Pb3CdSn3Te7 in P1, neutral Te-on-Pb antisite (site 2 of 3), 28-atom cell, from the pure elements / PBEsol / formation enthalpy: 1.4 eV
FeScGe(001) surface in I4/mmm, 12.5 Å thick layer / r²SCAN (remark: doubtful: it includes the strain energy of another functional's geometry) / surface formation energy: 0.8 J/m2